Simulation summary

Compound, Space group, Functional, Result
α-sodium manganese(III) oxide, -, r2SCAN meta-GGA, gain of a spin spiral over the lowest collinear order 0.6 meV per magnetic atom; twist of the spin spiral 588 ° per nm; period of the spin spiral 6 Å; angle from collinear of the spiral's nearest spins that turn 12 °
molybdenum(III) iodide (MoI3), R-3, r²SCAN+rVV10, gain of a spin spiral over the lowest collinear order 0.0 meV per magnetic atom; twist of the spin spiral 0 ° per nm; angle from collinear of the spiral's nearest spins that turn 0.00 °; share of a twist's cost that competing couplings take away 15 %
LiCoAsO4, Cmcm, r²SCAN+U, gain of a spin spiral over the lowest collinear order 0.5 meV per magnetic atom; twist of the spin spiral 220 ° per nm; period of the spin spiral 16 Å; angle from collinear of the spiral's nearest spins that turn 69 °
nickelous iodide (NiI2), P-3m1, r²SCAN+rVV10, gain of a spin spiral over the lowest collinear order 0.6 meV per magnetic atom; twist of the spin spiral 101 ° per nm; period of the spin spiral 36 Å; angle from collinear of the spiral's nearest spins that turn 40 °
layered lithium chromite, R-3m, r²SCAN+U, gain of a spin spiral over the lowest collinear order 0.9 meV per magnetic atom; twist of the spin spiral 410 ° per nm; period of the spin spiral 9 Å; angle from collinear of the spiral's nearest spins that turn 61 °
NiAlF5, Immm, r²SCAN+U, gain of a spin spiral over the lowest collinear order 0.0 meV per magnetic atom; share of a twist's cost that competing couplings take away 100 %; angle from collinear of the spiral's nearest spins that turn 0.00 °; twist of the spin spiral 0 ° per nm
MnAsO4·H2O, C2/c, r²SCAN+U, gain of a spin spiral over the lowest collinear order 0.3 meV per magnetic atom; period of the spin spiral 18 Å; angle from collinear of the spiral's nearest spins that turn 11 °; twist of the spin spiral 204 ° per nm